{"compound": "Mn substituting Cu at the metastable Σ5 (310)[001] symmetrical tilt grain boundary of θ-CuAl₂", "system": "substituting on the most open Cu site, one solute atom per 0.91 nm²", "method": "r²SCAN", "remark": "not checked against measurements", "ΔE_seg from a substitutional site in bulk CuAl₂ (negative = attractive) [eV]": -0.11}